Formula, Symmetry, Method, Hole effective mass along [010] [m_0], Hole effective mass along the c axis [m_0]
barium diphosphate, Amm2, r2SCAN, 1.7, 1.8